Calculated properties

PtNiCuRu (Imm2, #44) by PBEsol -> G_H 87.65 GPa, aggregate Young's modulus Y (VRH) 235.7 GPa, ω_max(Γ) of the simulation cell 249.4 cm^-1, energy relative to the composition-weighted average of PtNiCu₂ and PtNiRu₂ in their P4mm forms 134.8 meV/atom, Poisson's ratio ν_H in the Hill approximation 0.344, longitudinal sound velocity v_l (polycrystalline) 5.186 km s⁻¹
V6NiPt3 (Amm2) by PET-OMat-S (machine-learned potential) -> G_H 31.19 GPa, aggregate Young's modulus Y (VRH) 89.23 GPa, ω_max(Γ) of the simulation cell 309.8 cm^-1, Poisson's ratio ν_H in the Hill approximation 0.430, longitudinal sound velocity v_l (polycrystalline) 4.712 km s⁻¹, speed of sound (shear waves, polycrystal) 1.649 km s⁻¹
MgZrIrIn (F4̄3m, #216) by MACE-MPA-0 (machine-learned potential) -> G_H 58.57 GPa, aggregate Young's modulus Y (VRH) 155.1 GPa, C11 183.0 GPa, C12 129.3 GPa, C44 98.09 GPa, Poisson's ratio ν_H in the Hill approximation 0.324
Ta₅W₃ (R32, #155) by PET-MAD-S 1.6 (machine-learned potential) -> G_H 85.62 GPa, aggregate Young's modulus Y (VRH) 223.4 GPa, ω_max(Γ) of the simulation cell 212.0 cm^-1, ΔH_mix from the Pm3̄n end members Ta and W -20.09 meV/atom, Poisson's ratio ν_H in the Hill approximation 0.305, longitudinal sound velocity v_l (polycrystalline) 4.202 km s⁻¹
Co₈Cu (I4/mmm, #139) by SevenNet-l3i5 (machine-learned potential) -> G_H 66.59 GPa, aggregate Young's modulus Y (VRH) 175.5 GPa, C11 279.6 GPa, C12 60.79 GPa, C13 140.9 GPa, C33 201.3 GPa
FrCuF3 (I4/mcm) by PBEsol -> G_H 15.84 GPa, aggregate Young's modulus Y (VRH) 40.89 GPa, C11 42.30 GPa, C12 12.82 GPa, C13 24.29 GPa, C33 131.6 GPa
MgScNi (P-62m) by MACE-MPA-0 (machine-learned potential) -> G_H 28.89 GPa, aggregate Young's modulus Y (VRH) 76.87 GPa, C11 103.4 GPa, C12 54.72 GPa, C13 67.08 GPa, C33 95.88 GPa
TiPd₂Au₄ (C2/m, #12) by EAM (force field) -> G_H 31.25 GPa, aggregate Young's modulus Y (VRH) 87.94 GPa, Poisson's ratio ν_H in the Hill approximation 0.407, longitudinal sound velocity v_l (polycrystalline) 3.645 km s⁻¹, speed of sound (shear waves, polycrystal) 1.444 km s⁻¹, Θ_D (elastic) 191.0 K
Nb₄Ir₄Ga₂BiSb (I4̄, #82) by MACE-MPA-0+D3(BJ) (machine-learned potential) -> G_H 63.64 GPa, aggregate Young's modulus Y (VRH) 170.7 GPa, ω_max(Γ) of the simulation cell 217.0 cm^-1, energy relative to the composition-weighted average of Nb₂Ir₂GaBi and Nb₂Ir₂GaSb in their I4̄2d forms -1.489 meV/atom, Poisson's ratio ν_H in the Hill approximation 0.341, longitudinal sound velocity v_l (polycrystalline) 4.780 km s⁻¹
MgNb2Ir3 (P4/mmm) by PET-OMAD-S (machine-learned potential) -> G_H 76.09 GPa, aggregate Young's modulus Y (VRH) 202.7 GPa, C11 319.7 GPa, C12 109.5 GPa, C13 173.4 GPa, C33 255.4 GPa
LaYPd2In4 (Amm2) by MACE-MPA-0 (machine-learned potential) -> G_H 27.60 GPa, aggregate Young's modulus Y (VRH) 73.77 GPa, Poisson's ratio ν_H in the Hill approximation 0.336, longitudinal sound velocity v_l (polycrystalline) 3.738 km s⁻¹, speed of sound (shear waves, polycrystal) 1.857 km s⁻¹, Θ_D (elastic) 217.1 K
CoCu₂Al₈ (C2/m, #12) by SevenNet-l3i5 (machine-learned potential) -> G_H 27.37 GPa, aggregate Young's modulus Y (VRH) 75.22 GPa, Poisson's ratio ν_H in the Hill approximation 0.374, longitudinal sound velocity v_l (polycrystalline) 5.836 km s⁻¹, speed of sound (shear waves, polycrystal) 2.616 km s⁻¹, Θ_D (elastic) 354.9 K
BaSr₂FeO₅ (Immm, #71) by PBEsol (remark: doubtful) -> G_H 57.56 GPa, aggregate Young's modulus Y (VRH) 147.5 GPa, Poisson's ratio ν_H in the Hill approximation 0.281, longitudinal sound velocity v_l (polycrystalline) 5.682 km s⁻¹, speed of sound (shear waves, polycrystal) 3.134 km s⁻¹, Θ_D (elastic) 430.2 K
Ge₆Sn₃SiC₆ (Pm, #6) by PET-OMat-S+D3(BJ) (machine-learned potential) -> G_H 82.96 GPa, aggregate Young's modulus Y (VRH) 201.8 GPa, ω_max(Γ) of the simulation cell 680.6 cm^-1, energy relative to the composition-weighted average of Ge₃Si₂C₃ and Ge₃Sn₂C₃ in their Fmm2 forms 7.767 meV/atom, Poisson's ratio ν_H in the Hill approximation 0.216, empirically estimated Vickers hardness 12.53 GPa
Hf2IrRhAs2 (P-4m2) by PET-OMat-S+D3(BJ) (machine-learned potential) -> G_H 58.41 GPa, aggregate Young's modulus Y (VRH) 156.4 GPa, energy relative to the composition-weighted average of HfRhAs and HfIrAs in their F4̄3m forms -0.441 meV/atom, Poisson's ratio ν_H in the Hill approximation 0.339, longitudinal sound velocity v_l (polycrystalline) 4.456 km s⁻¹, speed of sound (shear waves, polycrystal) 2.201 km s⁻¹
Ba₄PtP (C2/c, #15) by PET-OMAD-S (machine-learned potential) -> G_H 8.31 GPa, aggregate Young's modulus Y (VRH) 21.70 GPa, Poisson's ratio ν_H in the Hill approximation 0.306, longitudinal sound velocity v_l (polycrystalline) 2.466 km s⁻¹, speed of sound (shear waves, polycrystal) 1.304 km s⁻¹, Θ_D (elastic) 123.0 K